Calculated properties

When a sheet of RhPoAt (space group C2/m) (1 layer) is calculated with rVV10, the electron affinity χ is 4.17 eV.
When rhombohedral MoSiC2 (space group R3m, no. 160) is calculated with DFT (r2SCAN), the N(E) within ~0.4 eV of EF is 0.386 states/eV per atom.
When a phosphorus dopant on an arsenic site (P_As) in hexagonal LaPtAs (space group P6_3/mmc, no. 194) (1/12 substitution) is calculated with SOGGA (remark: doubtful: it includes the strain energy of another functional's geometry), the substitutional energy is -0.32 eV.
We ran TASK on monoclinic K2PbSeTe (space group P2_1/m, no. 11) and found that its calculated energy band gap is 1.91 eV.
We ran BEEF-vdW on hexagonal UAuSn (space group P6_3/mmc, no. 194) and found that its magnetic moment is 1.02 μB/atom.
When a film with its surfaces parallel to the (11-20) planes of La2PtPd (film thickness ~8 Å, {110}-oriented with respect to the parent cubic axes) is calculated with DFT-PBEsol, the N(E) within ~0.2 eV of EF is 0.701 states/eV per atom.
We ran PET-OMat-S (machine-learned potential) on tetragonal IrRhCo2 (space group I-4m2, no. 119) and found that its E_f is 0.04 eV atom⁻¹.
When orthorhombic BaSr5ZrO8 (space group Immm, no. 71) is calculated with SevenNet-l3i5 (machine-learned potential), the vt (polycrystal) is 3.225 km/s and the elastic Debye temperature θD is 403.4 K.
When Re substituting for Bi in Bi2Ge3O9 (space group P63/m) (1 in 4) is calculated with DFT (LDA), the M_tot per cell is 2 μB and the largest local spin magnetic moment μ_spin is 1.582 μB.
When the (11-20) surface of Pb2SnSeTe2 (space group P3m1) (6.7 Å film) is calculated with hybrid DFT (HSE06), the electron affinity χ is 3.85 eV.
When the (110) surface of TiNiSb (space group F-43m) (6.2 Å film) is calculated with HISS, the N(E) within ~0.2 eV of EF is 0.523 states/eV per atom.
We ran PET-OMat-S (machine-learned potential) on As substituting for Se (site 4 of 7) in Hf2Zr3Se7Te3 (space group P1) (1 in 14) (remark: doubtful: it includes the strain energy of another functional's geometry) and found that its substitutional energy is 1.75 eV.
We ran DFT (r2SCAN) on TaW6Al (space group P4/mmm) and found that its N(E) within ~0.4 eV of EF is 0.660 states/eV per atom.
We ran DFT (r2SCAN) on Ba3SrIr8Cu2Sb6 (space group Fmm2) and found that its calculated density is 11.08 g/cm3, its average nearest-neighbour interatomic distance is 2.776 Å, its unit-cell edge length a is 8.849 Å, its lattice constant b is 8.897 Å, its length of lattice vector c is 22.05 Å and its average distance d_avg from Sr to the 16 nearest atoms is 3.448 Å.
We ran optB88-vdW on monoclinic MgHg2Se3 (space group Cm, no. 8) (remark: doubtful: it includes the strain energy of another functional's geometry) and found that its E_f is -0.52 eV atom⁻¹.
When a titanium dopant on a niobium site (Ti_Nb) in monoclinic Nb2Mo2C3 (space group C2/m, no. 12) (1/8 substitution) is calculated with MS-B86bl, the N(E) within ~0.4 eV of EF is 0.399 states/eV per atom.
When orthorhombic Sc6Ru3Ir2 (space group Immm, no. 71) is calculated with BEEF-vdW, the V/N is 18.1 Å³ per atom.
We ran v2-sregTM on a neutral vacancy on the palladium sublattice (V_Pd) (site 4 of 5) in tetragonal Mg3Pd12Ga (space group P4/mmm, no. 123) (32 atoms per supercell) and found that its N(E) within ~0.4 eV of EF is 0.790 states/eV per atom.
When hexagonal MoNiAs (space group P-62m, no. 189) is calculated with PBEsol+DMFT, the largest long-lived d-shell local moment in the paramagnetic state is 0.200 μB, the largest instantaneous d-shell moment m_inst is 1.794 μB and the effective mass enhancement is 1.226.
When a (001)-oriented orthorhombic SrPdIn surface (space group Pnma, no. 62) (12.7 Å thick) is calculated with DFT-PBEsol, the N(E) within ~0.2 eV of EF is 0.616 states/eV per atom.
We ran DFT (r2SCAN) on a film with its surfaces parallel to the (100) planes of Pd2AuIn2 (roughly 11 angstroms thick, using the ordered phase's crystallographic axes) and found that its WF is 4.21 eV.
When a neutral bromine-on-arsenic antisite in Zn3AsBr2I (space group Pm, #6) (28-atom simulation cell, with respect to the elemental phases) is calculated with hybrid DFT (HSE06) (remark: doubtful: it includes the strain energy of another functional's geometry), the E_form is 1.36 eV.
We ran PET-OMAD-S (machine-learned potential) on a zirconium dopant on a titanium site (Zr_Ti) in hexagonal Ti3Ir2Sn3 (space group P-62m, no. 189) (1/9 substitution) and found that its substitutional energy is -0.13 eV.
We ran DFT (r2SCAN) on a (100)-oriented monoclinic Fe2Co3Ni2 surface (space group C2/m, no. 12) (3.8 Å thick) and found that its surface formation energy is 2.61 J m-2.